First-principles data

Crystal & Space group & Theory & Theoretical band gap [eV] \\
\hline
La2B4O9 & P-1 & DD-RSH-CAM with spin-orbit coupling & 8.78 \\